Calculated properties

1. tetragonal RhCo2 (space group #129): GGA-PBEsol c13 202.4 GPa, c33 311.6 GPa, c44 176.1 GPa, maximum site-projected spin moment 1.700 Bohr magnetons, ν_VRH 0.285, speed of sound (longitudinal, polycrystalline) 6.231 km/s
2. LuPtAl (space group Pnma), (010) surface, 8.7 Å film: HSEsol+SOC work function φ 4.20 eV
3. antifluorite dimagnesium carbide(110) surface, 11.5 Å film: SCAN conduction band minimum below the vacuum level 3.38 eV
4. tetragonal AuAl(001) surface (space group #129), 10.5 Å film: r2SCAN+D4 work function φ 4.16 eV
5. tetragonal TaRu3Al2(110) surface (space group #123), 4.3 Å film: r2SCAN+SOC calculated electronic band gap 0.00 eV
6. orthorhombic WRuO4(100) surface (space group #65), 6.8 Å film: r²SCAN density of electronic states g(E) within roughly 0.2 eV on either side of the Fermi level 0.749 states/eV per atom
7. cubic Rh3Ni (space group #221), Pt_Ni center, 1 in 8: r²SCAN (remark: doubtful) total spin magnetic moment of the cell 19.57 Bohr magnetons
8. trigonal V6Ge2P (space group #157), neutral Ge_V center (13-fold site), 27-atom cell: GGA-PBEsol density of electronic states g(E) within roughly 0.4 eV on either side of the Fermi level 0.842 states/eV per atom
9. monoclinic CuZnP2O7 (space group #5), neutral V_P center, 33-atom cell: GAM total spin magnetic moment of the cell 6 Bohr magnetons, maximum site-projected spin moment 1.379 Bohr magnetons
10. Hg2Zn3S4Se (space group I-4m2): r2SCAN+D3(BJ)-ATM+SOC hole conductivity effective mass (directional harmonic mean) 0.266 mₑ
11. orthorhombic La6Pd12PtZn4 (space group #38), close pair: r²SCAN d_min(Pt–Pt) 4.492 Å
12. monoclinic Ga2Se5 (space group #12): r2SCAN+D4 (remark: doubtful: it includes the strain energy of another functional's geometry) enthalpy of formation -0.46 eV/atom